| formula | symmetry | functional | high-frequency dielectric constant ε∞ (r2SCAN) |
|---|---|---|---|
| tetragonal cesium mercury oxide (Cs₂HgO₂) | I4/mmm | DFT (r2SCAN) | 3.18 |
| cubic cesium strontium hydride (CsSrH₃) | Pm3̄m | DFT (r2SCAN) | 3.06 |
| double perovskite Sr₂AlSbO₆ | - | DFT (r2SCAN) | 3.64 |
| calcite-type ScBO₃ | - | DFT (r2SCAN) | 3.63 |
| cristobalite-type BAsO₄ | - | DFT (r2SCAN) | 2.85 |
| tetragonal Sr₃Be₄N₄Te | P4/nbm | DFT (r2SCAN) | 5.40 |
| triclinic K₄Mo₃O₁₀(OH)₂ | P1 | DFT (r2SCAN) | 2.63 |
| trigonal ordered Mg₀.₅Zn₀.₅O | P3₁21 | DFT (r2SCAN) | 3.78 |